{"compound": "the gas-phase ligand exchange TiBr4 + Al(CH3)3 → Ti(CH3)Br3 + Al(CH3)2Br", "method": "ωB97X-D3(BJ)", "S(TS) − ΣS(isolated starting reactants) at 298 K and 1 bar for step 1 of 2 on the singlet path [J/(mol K)]": -172.2, "ZPE correction to the TS enthalpy relative to the isolated reactants (singlet surface, step 1 of 2) [kJ mol⁻¹]": 5.2}
{"compound": "gas-phase addition Ta((CH3)3CN)(N(CH3)2)3 + BH3 → TaH(BH2NC(CH3)3)(N(CH3)2)3", "method": "ωB97X-D3(BJ)", "S(TS) − ΣS(isolated starting reactants) at 298 K and 1 bar for step 2 of 2 on the singlet path [J/(mol K)]": -174.9, "ZPE correction to the TS enthalpy relative to the isolated reactants (singlet surface, step 2 of 2) [kJ mol⁻¹]": 13.8}
{"compound": "exchange reaction MoF6(g) + Al(CH3)2Cl(g) → MoClF5(g) + Al(CH3)2F(g)", "method": "ωB97X-D3(BJ)", "S(TS) − ΣS(isolated starting reactants) at 298 K and 1 bar for step 2 of 2 on the singlet path [J/(mol K)]": -164.4, "ZPE correction to the TS enthalpy relative to the isolated reactants (singlet surface, step 2 of 2) [kJ mol⁻¹]": 3.9}
{"compound": "the gas-phase ligand exchange GeCl4 + AlH3 → GeHCl3 + AlH2Cl", "method": "ωB97X-D3(BJ)", "transition-state entropy at 298 K and 1 bar (relative to the separated reactants, singlet path) [J/(mol K)]": -138.8, "zero-point contribution to the transition-state enthalpy (relative to the separated reactants, singlet path) [kJ/mol]": 8.9}
{"compound": "the gas-phase ligand exchange Pt(MeCp)(CH3)3 + AlH3 → PtH(MeCp)(CH3)2 + AlH2(CH3)", "method": "ωB97X-D3(BJ)", "S(TS) − ΣS(isolated starting reactants) at 298 K and 1 bar for step 1 of 2 on the singlet path [J/(mol K)]": -174.8, "ZPE correction to the TS enthalpy relative to the isolated reactants (singlet surface, step 1 of 2) [kJ mol⁻¹]": 11.1}
{"compound": "the gas-phase reaction Al(CH3CH(CH3)O)(CH3)2 + Si(NH2)(OSiH3)3 → Al(CH3)2(NH2) + Si(OSiH3)3(OCH(CH3)2)", "system": "second reactant: a molecular model of an amino group on oxide; surface modeled: silicon oxynitride", "method": "ωB97X-D3(BJ)", "S(TS) − ΣS(isolated starting reactants) at 298 K and 1 bar for step 1 of 2 on the singlet path [J/(mol K)]": -273.4, "ZPE correction to the TS enthalpy relative to the isolated reactants (singlet surface, step 1 of 2) [kJ mol⁻¹]": 14.3}
{"compound": "exchange reaction VOCl3(g) + BH3(g) → VH(O)Cl2(g) + BH2Cl(g)", "method": "ωB97X-D3(BJ)", "S(TS) − ΣS(isolated starting reactants) at 298 K and 1 bar for step 1 of 2 on the singlet path [J/(mol K)]": -145.9, "ZPE correction to the TS enthalpy relative to the isolated reactants (singlet surface, step 1 of 2) [kJ mol⁻¹]": 12.7}
{"compound": "the gas-phase reaction Hf(CH3O)(MeCp)2(CH3) + cyclo[OSiH2OSiH2] → Hf(OSiH2OSiH2OCH3)(MeCp)2(CH3)", "system": "second reactant: a molecular model of a siloxane ring of two Si; surface modeled: silica", "method": "ωB97X-D3(BJ)", "S(TS) − ΣS(isolated starting reactants) at 298 K and 1 bar for step 2 of 2 on the singlet path [J/(mol K)]": -213.3, "ZPE correction to the TS enthalpy relative to the isolated reactants (singlet surface, step 2 of 2) [kJ mol⁻¹]": 11.8}
{"compound": "exchange reaction RhCl(PF3)2(g) + Al(CH3)3(g) → Rh(CH3)(PF3)2(g) + Al(CH3)2Cl(g)", "method": "ωB97X-D3(BJ)", "S(TS) − ΣS(isolated starting reactants) at 298 K and 1 bar for step 1 of 2 on the singlet path [J/(mol K)]": -210.2, "ZPE correction to the TS enthalpy relative to the isolated reactants (singlet surface, step 1 of 2) [kJ mol⁻¹]": 8.3}
{"compound": "IrCl3 + H2 → IrH2Cl3 (gas phase, oxidative addition)", "method": "ωB97X-D3(BJ)", "S(TS) − ΣS(isolated starting reactants) at 298 K and 1 bar for step 2 of 2 on the singlet path [J/(mol K)]": -121.7, "ZPE correction to the TS enthalpy relative to the isolated reactants (singlet surface, step 2 of 2) [kJ mol⁻¹]": 13.9}
{"compound": "the gas-phase reaction Hf(MeCp)2(CH3)2 + HOSiH2OSiH2OH → Hf(OSiH2OSiH2OH)(MeCp)(CH3)2 + MeCpH", "system": "path: direct proton transfer from the second OH; second reactant: a molecular model of a pair of neighbouring silanols; surface modeled: silica; MeCpH: 1-methylcyclopentadiene", "method": "ωB97X-D3(BJ)", "S(TS) − ΣS(isolated starting reactants) at 298 K and 1 bar for step 1 of 2 on the singlet path [J/(mol K)]": -227.6, "ZPE correction to the TS enthalpy relative to the isolated reactants (singlet surface, step 1 of 2) [kJ mol⁻¹]": -5.3}
{"compound": "bimolecular gas-phase abstraction step SiH3 + RhCl(PF3)2 → SiH3Cl + Rh(PF3)2", "method": "ωB97X-D3(BJ)", "transition-state entropy at 298 K and 1 bar (relative to the separated reactants, doublet path) [J/(mol K)]": -148.0, "zero-point contribution to the transition-state enthalpy (relative to the separated reactants, doublet path) [kJ/mol]": 8.0}